Computed values

According to r²SCAN, La3NiGa5 in P-62m has a mass per unit volume of 6.873 g/cm3, an avg. NN distance r<sub>NN</sub> of 2.813 angstrom, an a of 7.207 angstrom, a cell length c of 4.426 angstrom and a mean distance between the nickel site and the 9 closest atoms of 2.785 angstrom.
At the GGA-PBEsol level, Mn4Co8ZnIn3 in Pm-3m (+0.5% biaxial strain in the (110) plane) shows a mass per unit volume of 9.231 g/cm3, an avg. NN distance r<sub>NN</sub> of 2.470 angstrom, a shortest bond length from Mn to its first coordination sphere of 2.481 angstrom, a distance from Mn to its farthest first-shell neighbor of 2.923 angstrom and a strain perpendicular to the (110) plane of -0.368 %.
At the r2SCAN+D3(BJ) level, antimony arsenide in C2/c, No. 15 shows a mass per unit volume of 6.142 g/cm3, an avg. NN distance r<sub>NN</sub> of 2.608 angstrom, an a of 9.001 angstrom, a b-axis length of 8.012 angstrom, a cell length c of 7.050 angstrom and a β (conventional cell) of 123.2 °. When SbAs (allemontite, R-3m) is measured, the density is 6.15 g/cm³.
At the r²SCAN level, chromium monosilicide in P2<sub>1</sub>/c, No. 14 shows a mass per unit volume of 5.682 g/cm3, an avg. NN distance r<sub>NN</sub> of 2.364 angstrom, an a of 4.471 angstrom, a b-axis length of 4.439 angstrom, a cell length c of 5.304 angstrom and a β (conventional cell) of 117.2 °. In the lab, CrSi (B20, P213) shows a density of 5.38 g/cm³.
At the r²SCAN level, moissanite-6H (silicon carbide) (initial symmetry P63mc, configuration 1) shows a mass per unit volume of 3.222 g/cm3, an avg. NN distance r<sub>NN</sub> of 1.885 angstrom, an a of 3.078 angstrom, a cell length c of 15.11 angstrom and a shortest interatomic distance involving Si of 1.884 angstrom. In the lab, it shows a density of 3210 kg/m³, or 3.21 g/cm³ (6H, 300 K) and a = 3.073, c = 15.118 Å (6H).
At the r²SCAN level, In2CdS4 in Fd-3m shows a mass per unit volume of 4.794 g/cm3, an avg. NN distance r<sub>NN</sub> of 2.570 angstrom, an a of 10.92 angstrom and a mean distance between the indium site and the 6 closest atoms of 2.630 angstrom. Experiment gives it a density of 4.85 g/cm³ (cadmoindite) and a = 10.82 Å.
At the r²SCAN level, Mg7 Tl1 in P-6m2, No. 187 shows a mass per unit volume of 3.453 g/cm3, an avg. NN distance r<sub>NN</sub> of 3.146 angstrom, an a of 6.382 angstrom, a cell length c of 5.106 angstrom and a mean distance between the thallium site and the 12 closest atoms of 3.178 angstrom.
At the r²SCAN level, NbRu2Zn in Fm-3m (remark: doubtful) shows a mass per unit volume of 10.29 g/cm3.
At the r²SCAN level, Ag1 F6 Re1 in R-3, No. 148 shows a mass per unit volume of 5.730 g/cm3 and an avg. NN distance r<sub>NN</sub> of 1.972 angstrom.
According to r²SCAN, Ge5 Mo1 Si1 Ti2 in C2, No. 5 has a mass per unit volume of 7.086 g/cm3, an avg. NN distance r<sub>NN</sub> of 2.607 angstrom, an a of 4.855 angstrom, a b-axis length of 8.423 angstrom, a cell length c of 6.681 angstrom and a β (conventional cell) of 90.00 °.
According to r²SCAN, Hf1 Po1 in F-43m, No. 216 has a mass per unit volume of 8.846 g/cm3, an avg. NN distance r<sub>NN</sub> of 2.869 angstrom, an a of 6.626 angstrom and a shortest interatomic distance involving Hf of 2.869 angstrom.
At the r²SCAN level, Ca1 Se4 V2 in C2/m, No. 12 shows a mass per unit volume of 4.767 g/cm3, an avg. NN distance r<sub>NN</sub> of 2.587 angstrom, an a of 14.53 angstrom, a b-axis length of 3.784 angstrom, a cell length c of 6.206 angstrom and a β (conventional cell) of 110.8 °.